Simulation summary

| Crystal | Symmetry | Case | Method | Result | experimental value |
|---|---|---|---|---|---|
| zirconium ditelluride | - | 2D sheet, biaxially strained in plane by +6% | DFT (LDA) | DOS near E_F (about ±0.2 eV) 0.192 states/eV per atom; E_strained − E_unstrained 42.46 meV atom⁻¹; mean normal membrane stress (tension positive) 2.558 N/m | - |
| lanthanum yttrium aluminum oxide LaYAl2O6 | I-42m, tetragonal | under uniaxial strain of -4.5% in the [001] direction | optB86b-vdW | computed band-gap energy 3.98 eV | - |
| ZnTe | P63mc | - | DFT-PBE | mass per unit volume 5.422 g/cm³; average nearest-neighbor distance ⟨d_NN⟩ 2.676 Å; a-axis length 4.369 Å; c lattice constant 28.60 Å; average distance from the Te site to its 4 nearest neighbors 2.677 Å | ZnTe (cubic, F-43m): density 5.72 g/cm³ (298 K) |
| cesium auride | Pm-3m, cubic | - | PBE+D3 | computed band-gap energy 0.88 eV | optical gap 2.5 eV (strong excitonic absorption threshold, weaker absorption at lower energies, optical absorption) |